First-principles data

We ran PBEsol on Sr2MgH6 (P-3m1) and found that its V/N is 11.7 Å^3/atom.